Simulation summary

AlPt12Sn3 (#123) / r²SCAN / volume-normalised absorption cross-section of a small spherical particle in water over 400–700 nm 9.7 μm²/μm³ / volume-normalised absorption cross-section of a small spherical particle in water over 700–1350 nm 2.1 μm²/μm³
Ca3Ga2Si2 (C2/m) / r²SCAN / volume-normalised absorption cross-section of a small spherical particle in water over 400–700 nm 14 μm²/μm³ / volume-normalised absorption cross-section of a small spherical particle in water over 700–1350 nm 6.5 μm²/μm³